1. platinum monoboride(11-20) surface (No. 164), 7.7 Å thick film: PET-OMat-S (machine-learned potential) surface energy 1.6 J/m²
2. Cs3RbOBr2 (Immm): HSE06 hybrid DFT volume 42 Å³ per atom
3. titanium niobium carbide (TiNbC2) (No. 123), (110)-oriented surface, 6.6 Å thick film: optB88-vdW density of states within about 0.2 eV of the Fermi level 0.249 states/eV per atom
4. intermetallic HfPtAl (No. 190), Au at the Pt position (Au_Pt) (9-fold site), sublattice concentration 1/12: OFR2 density of states within about 0.4 eV of the Fermi level 0.371 states/eV per atom
5. ZrSi2 (Cmcm), (100) surface, 5.5 Å film: DFT (PBEsol) work function 4.5 eV [measured: ZrSi2 (Cmcm): work function = 3.9 eV (approximate mid-value of reported values)]
6. intermetallic WMo9(101) surface (No. 123), 9.2 Å thick film: optPBE-vdW (remark: doubtful) density of states within about 0.2 eV of the Fermi level 0.828 states/eV per atom
7. Y6Ag4AlGa (C2/m): HSE06 hybrid DFT volume 24 Å³ per atom
8. Ba2SrO3 (Fddd): DFT-LDA (remark: doubtful: it includes the strain energy of another functional's geometry) formation energy -2.9 eV per atom
9. calcium indium oxide (Ca3InO) (No. 221), Na at the Ca position (Na_Ca), with 16.7% sodium: DFT-LDA density of states within about 0.4 eV of the Fermi level 0.511 states/eV per atom
10. K3CuC4N4 (No. 161), neutral vacancy on the C sublattice (V_C) (3-fold site), 48-atom supercell, elemental reference states: DFT (PBEsol) formation energy 3.4 eV
11. strontium chloride (SrCl4) (No. 2), (100)-oriented surface, 5.1 Å thick film: TASK calculated band gap 3.2 eV
12. Ti4GaS8 (F-43m), Br substituting for S (3-fold site), 12.5% Br: SCAN+rVV10 density of states within about 0.4 eV of the Fermi level 0.663 states/eV per atom
13. In4P2AsSb (Amm2): HSE06 hybrid DFT calculated widest gap near the Fermi level 0.461 eV, calculated gap between filled and empty levels 0.461 eV
14. Cd5S3SeTe(100) surface (No. 44), 6.4 Å thick film: DFT (PBEsol) surface energy 0.4 J/m²
15. Mg2Sn2GeO8 (C2/m), Si substituting for Sn, 1 in 4: DFT (PBEsol) calculated widest gap near the Fermi level 2.518 eV, calculated gap between filled and empty levels 2.518 eV
16. intermetallic Rh5Pd(110) surface (No. 123), 5.7 Å thick film: HSE06 hybrid DFT work function 5.0 eV
17. NiTeO2 (No. 1), neutral vacancy on the O sublattice (V_O) (site 7 of 8), 32-atom supercell, elemental reference states: DFT (PBEsol) (remark: doubtful) formation energy 2.2 eV
18. calcium lanthanum tantalum nitride (Ca2LaTaN4) (No. 31): r²SCANh calculated widest gap near the Fermi level 3.159 eV, calculated gap between filled and empty levels 3.159 eV
19. Cd4ZnSe4S (No. 1): B1WC calculated band gap 1.6 eV
20. RbKAu2S2 (Amm2): HISS calculated widest gap near the Fermi level 3.330 eV, calculated gap between filled and empty levels 3.330 eV
21. TiWMoAl (F-43m): r²SCAN+SOC formation energy -0.1 eV per atom
22. FeCo2Pt (P4mm), neutral C interstitial, 32-atom cell: DFT (PBEsol) largest shift of a host atom 0.168 Å
23. LaLu2AlO6 (Pmn21), (110) surface, 9.3 Å film: HSE06 hybrid DFT mean distance to the nearest neighbour 1.987 Å, distance between the film's outermost nuclei 9.086 Å, shortest distance between two atoms 1.808 Å
24. scandium silver germanide (ScAgGe) (No. 187): DFT (PBEsol) elastic constant C33 126.4 GPa, elastic constant C44 61.11 GPa, Poisson's ratio (Hill average) 0.269, longitudinal speed of sound in a polycrystal 4.981 km/s, transverse speed of sound in a polycrystal 2.799 km/s, elastic Debye temperature 353.0 K
25. intermetallic Ca3ZrPd4(110) surface (No. 123), 7.2 Å thick film: DFT (PBEsol) work function 3.4 eV
26. intermetallic Ti2AgAl3 (No. 12), Cu at the Ag position (Cu_Ag), sublattice concentration 1/6: r²SCAN+SOC density of states within about 0.4 eV of the Fermi level 0.482 states/eV per atom
27. InAl3As3P (No. 6): r2SCAN meta-GGA shear modulus (Hill average) 42.13 GPa, Young's modulus (Hill average) 106.4 GPa, energy of mixing from InAl3As4 and InAl3P4 in the Pmm2 structure 3.492 meV/atom, Poisson's ratio (Hill average) 0.263, Vickers hardness (empirical estimate) 6.362 GPa, longitudinal speed of sound in a polycrystal 5.724 km/s
28. TiTaW4 (Cmmm), V substituting for Ti, 1 in 6: r2SCAN meta-GGA density of states within about 0.4 eV of the Fermi level 0.672 states/eV per atom
29. intermetallic MgY2(001) surface (No. 63), 5.4 Å thick film: PET-OMAD-S (machine-learned potential) surface energy 0.8 J/m²
30. chromium silver sulfide (CrAg3S4) (No. 121), As at the S position (As_S), sublattice concentration 1/16: DFT (PBEsol) substitution energy 1.4 eV
31. intermetallic Ca4MgIn3 (No. 166), Ga at the In position (Ga_In) (14-fold site), sublattice concentration 1/12: HSE06 hybrid DFT density of states within about 0.4 eV of the Fermi level 0.389 states/eV per atom
32. Zr3Fe (P4/mmm), Mn substituting for Fe, 1 in 8: HSE06 hybrid DFT density of states within about 0.4 eV of the Fermi level 0.802 states/eV per atom